DFT results

PBEsol on HSE06 geometries gives a Rh interstitial defect in corundum (aluminium oxide) (charge 0, spin 1/2, about C1 symmetry, nucleus: Rh with 5 O at 2.03 to 2.41 Å and 1 Al at 2.16 Å, part of the defect and with the most spin) (remark: transition-metal guests' couplings missed their lab check; the orbital term is left out, and may be large) an isotropic ¹⁰³Rh hyperfine coupling a of 62.1 MHz and an axial ¹⁰³Rh hyperfine coupling b (A∥ = a + 2b) of 24.6 MHz.

PBEsol on HSE06 geometries gives Rh on Ga's site in wurtzite GaN (P63mc) (charge -1, spin 3/2, about C3v symmetry, nucleus: Rh with 4 N at 2.13 Å, part of the defect and with the most spin) (remark: transition-metal guests' couplings missed their lab check; the orbital term is left out, and may be large) an isotropic ¹⁰³Rh hyperfine coupling a of 23.1 MHz and an axial ¹⁰³Rh hyperfine coupling b (A∥ = a + 2b) of 0.03 MHz.